Calculated properties

Compound & Functional & Shortest distance across [Å] & Interface dipole [eV] \\
\hline
tin dioxide (100) [P4$_2$/mnm] deposited on silica(001) [P4$_1$2$_1$2] & r2SCAN+rVV10 & 1.67 & -3.63 \\
titanium(0001) [P6$_3$/mmc] deposited on indium phosphide (110) [F$\bar{4}$3m] & r2SCAN+rVV10 & 2.36 & 0.24 \\
P-6m2 WC(10-10) on I4/mmm Sr2TiO4(001) & r2SCAN+rVV10 & 2.83 & 1.72 \\
dimolybdenum carbide (010) [Pbcn] deposited on magnesium titanate (10$\bar{1}$4) [R$\bar{3}$] & r2SCAN+rVV10 & 2.06 & 0.34 \\
P42/n Hf3Ge(110) on F-43m SiC(110) & r2SCAN+rVV10 & 2.21 & -1.10 \\
terbium monotelluride (100) [Fm$\bar{3}$m] deposited on hafnium oxide (111) [Fm$\bar{3}$m] & r2SCAN+rVV10 & 2.34 & 0.61 \\
yttrium dodecaboride (110) [Fm$\bar{3}$m] deposited on gallium fluoride (01$\bar{1}$2) [R$\bar{3}$c] & r2SCAN+rVV10 & 1.42 & -2.19 \\
Fm-3m NbN(100) on Fm-3m Na2S(110) & r2SCAN+rVV10 & 2.46 & 0.67 \\
zirconium monotelluride (10$\bar{1}$0) [P$\bar{6}$m2] deposited on silicon disulfide (010) [Ibam] & r2SCAN+rVV10 & 3.87 & 0.24 \\
scandium trialuminide (100) [Pm$\bar{3}$m] deposited on calcium chloride (010) [Pnnm] & r2SCAN+rVV10 & 2.55 & 0.45 \\
P63/mmc C(0001) on F-43m TiPtGe(110) & r2SCAN+rVV10 & 2.39 & -0.24 \\
P6222 NbSi2(10-10) on P-43m Cu3VSe4(110) & r2SCAN+rVV10 & 2.20 & -0.88 \\